First-principles data

reaction Rh(cod)(Cp)* → Rh(cod)* + (Cp)* on Rh(111) precovered with 5.1 H per nm², 1.57 nm² cell, cod: 1,5-cyclooctadiene
functional: harmonic transition-state theory on rev-vdW-DF2
remark: this method missed its lab check on clean surfaces' barriers; the path may rise further; only an estimate, as no saddle converged; may be too fast, as any rise to the separated fragments isn't counted
base-10 logarithm of the forward reaction rate constant in s⁻¹ at 200 °C: 7.0
base-10 logarithm of the forward reaction rate constant in s⁻¹ at 300 °C: 8.0
base-10 logarithm of the forward reaction rate constant in s⁻¹ at 400 °C: 8.6

dissociation of adsorbed CH2CHCCH2 into adsorbed CH2CCHCH and H on Ir(111)
functional: harmonic transition-state theory on RPBE//rev-vdW-DF2
base-10 logarithm of the forward reaction rate constant in s⁻¹ at 200 °C: 6.5
base-10 logarithm of the forward reaction rate constant in s⁻¹ at 300 °C: 7.6
base-10 logarithm of the forward reaction rate constant in s⁻¹ at 400 °C: 8.4
log10 of the reverse rate coefficient in s⁻¹ per surface site at 300 °C, for unit coverages of the reacting species: 7.5

elementary step CH2N* + * → CH2* + N* on NbSi2(10-12) with Si termination
functional: harmonic transition-state theory on optB88-vdW//rev-vdW-DF2
remark: the same calculation in rev-vdW-DF2 missed its lab check on barriers; the surface itself rearranges
base-10 logarithm of the forward reaction rate constant in s⁻¹ at 200 °C: 4.0
base-10 logarithm of the forward reaction rate constant in s⁻¹ at 300 °C: 5.6
base-10 logarithm of the forward reaction rate constant in s⁻¹ at 400 °C: 6.7
log10 of the reverse rate coefficient in s⁻¹ per surface site at 300 °C, for unit coverages of the reacting species: 0.6

the reaction AlH(N(CH3)3)* → Al(N(CH3)3)* + H* on Mo(110)
functional: harmonic transition-state theory on RPBE//rev-vdW-DF2
base-10 logarithm of the forward reaction rate constant in s⁻¹ at 200 °C: 12.7
base-10 logarithm of the forward reaction rate constant in s⁻¹ at 300 °C: 12.8
base-10 logarithm of the forward reaction rate constant in s⁻¹ at 400 °C: 12.8
log10 of the reverse rate coefficient in s⁻¹ per surface site at 300 °C, for unit coverages of the reacting species: 10.9

C–O bond scission in cyclo[CH(O)CHCHCHCH]* to give C5H5* and O* on Ru(10-15)
functional: harmonic transition-state theory on RPBE//rev-vdW-DF2
base-10 logarithm of the forward reaction rate constant in s⁻¹ at 200 °C: 8.7
base-10 logarithm of the forward reaction rate constant in s⁻¹ at 300 °C: 9.4
base-10 logarithm of the forward reaction rate constant in s⁻¹ at 400 °C: 9.9
log10 of the reverse rate coefficient in s⁻¹ per surface site at 300 °C, for unit coverages of the reacting species: -3.8

dissociation of adsorbed CH3OH into adsorbed CH3O and H on Ni(111)
functional: harmonic transition-state theory on rev-vdW-DF2
remark: this method missed its lab check on barriers
base-10 logarithm of the forward reaction rate constant in s⁻¹ at 200 °C: 5.5
base-10 logarithm of the forward reaction rate constant in s⁻¹ at 300 °C: 6.9
base-10 logarithm of the forward reaction rate constant in s⁻¹ at 400 °C: 7.8
log10 of the reverse rate coefficient in s⁻¹ per surface site at 300 °C, for unit coverages of the reacting species: 1.9
log10 γ at 300 °C, γ = reaction probability per gas-surface collision: -4.4

SiBr4_ads → SiBr3_ads + Br_ads on silicon-terminated tetragonal MoSi2(112)
functional: harmonic transition-state theory on optB88-vdW//rev-vdW-DF2
remark: the same calculation in rev-vdW-DF2 missed its lab check on barriers
base-10 logarithm of the forward reaction rate constant in s⁻¹ at 200 °C: 9.7
base-10 logarithm of the forward reaction rate constant in s⁻¹ at 300 °C: 10.3
base-10 logarithm of the forward reaction rate constant in s⁻¹ at 400 °C: 10.8
log10 of the reverse rate coefficient in s⁻¹ per surface site at 300 °C, for unit coverages of the reacting species: -4.3
log10 γ at 300 °C, γ = reaction probability per gas-surface collision: -1.0

dissociation of adsorbed SiCl2I into adsorbed SiCl2 and adsorbed I on the Si-terminated (021) surface of C49-TiSi2 (indexed with a < c < b)
functional: harmonic transition-state theory on r²SCAN+rVV10//rev-vdW-DF2
remark: the same calculation in rev-vdW-DF2 missed its lab check on barriers; the surface itself rearranges; a bond is so stretched that an adsorbate may be little more than its pieces
base-10 logarithm of the forward reaction rate constant in s⁻¹ at 200 °C: 9.6
base-10 logarithm of the forward reaction rate constant in s⁻¹ at 300 °C: 10.3
base-10 logarithm of the forward reaction rate constant in s⁻¹ at 400 °C: 10.7

SiHI2(ads) → SiI2(ads) + H(ads) on Si-terminated IrSi(011) (axes b < a < c)
functional: harmonic transition-state theory on optB88-vdW//rev-vdW-DF2
remark: the same calculation in rev-vdW-DF2 missed its lab check on barriers
base-10 logarithm of the forward reaction rate constant in s⁻¹ at 200 °C: 8.6
base-10 logarithm of the forward reaction rate constant in s⁻¹ at 300 °C: 9.4
base-10 logarithm of the forward reaction rate constant in s⁻¹ at 400 °C: 10.0
log10 of the reverse rate coefficient in s⁻¹ per surface site at 300 °C, for unit coverages of the reacting species: 6.7

step in which adsorbed WHF5 and adsorbed H react to give adsorbed WF5 and adsorbed H2 on W(110)
functional: harmonic transition-state theory on RPBE//rev-vdW-DF2
remark: only an estimate, as no saddle converged
common logarithm of the rate constant of the forward reaction in s⁻¹ per site, at 200 °C and unit coverages: 7.1
common logarithm of the rate constant of the forward reaction in s⁻¹ per site, at 300 °C and unit coverages: 8.3
common logarithm of the rate constant of the forward reaction in s⁻¹ per site, at 400 °C and unit coverages: 9.1
log10 of the reverse rate coefficient in s⁻¹ per surface site at 300 °C, for unit coverages of the reacting species: 5.0

the reaction AlBr2Cl* → AlBrCl* + Br* on Al/Sc-terminated Al3Sc(111)
functional: harmonic transition-state theory on rev-vdW-DF2
remark: this method missed its lab check on barriers
base-10 logarithm of the forward reaction rate constant in s⁻¹ at 200 °C: 11.2
base-10 logarithm of the forward reaction rate constant in s⁻¹ at 300 °C: 11.4
base-10 logarithm of the forward reaction rate constant in s⁻¹ at 400 °C: 11.6
log10 of the reverse rate coefficient in s⁻¹ per surface site at 300 °C, for unit coverages of the reacting species: 9.5
log10 γ at 300 °C, γ = reaction probability per gas-surface collision: 0.0

the reaction Ni(CH3C(O)CHC(CH2)O)(acac)* → Ni(acac)* + CH3C(O)CHC(CH2)O* on Ni/Si-terminated NiSi(111), acac: acetylacetonate
functional: harmonic transition-state theory on RPBE//rev-vdW-DF2
remark: close to its periodic image, so may depend on the cell's size; the surface itself rearranges; the barrier may be too low, as DFT didn't follow the whole path
base-10 logarithm of the forward reaction rate constant in s⁻¹ at 200 °C: 8.0
base-10 logarithm of the forward reaction rate constant in s⁻¹ at 300 °C: 8.8
base-10 logarithm of the forward reaction rate constant in s⁻¹ at 400 °C: 9.4